DyFeSi₃ (space group I4mm) | r2SCAN meta-GGA (remark: 4f moments left out) | net magnetic moment μ 0.00 μB per atom